DFT results

compound, space group, case, theory, remark, isotropic hyperfine coupling constant of ¹⁷⁷Hf [MHz], ¹⁷⁷Hf dipolar HFC A_dip (A∥ = A_iso + 2A_dip) [MHz]
m-HfO2, -, "C–Sr defect pair (C_O–Sr_Hf), charge -1, spin 1/2, on the O site with 3 Hf at a mean 2.08 Å, about C1 symmetry, nucleus: Hf with 7 O at 2.05 to 2.21 Å, 3.04 Å from the atom with the most spin", DD-PBE0 on HSE06 geometries, the isotropic part lacks core polarization, 8.70, 0.89
ZrHfO4, Pc, "Rh substitutional on Hf (Rh_Hf), polar orthorhombic phase, Hf and Zr in alternate (001) planes, charge -2, spin 1/2, about C1 symmetry, nucleus: Hf with 7 O at 2.07 to 2.24 Å, 3.55 Å from the atom with the most spin", r2SCAN on HSE06 geometries, hardly checked against measurements for such a metal; the isotropic part lacks core polarization, -1.30, 0.22
HfSiO4, I41/amd, "Ti on Hf's site next to Y on Hf's site, charge 0, spin 1/2, about C1 symmetry, nucleus: Hf with 8 O at 2.08 to 2.69 Å, 4.74 Å from the atom with the most spin", DFT-HSE06, the isotropic part lacks core polarization, -6.83, 0.68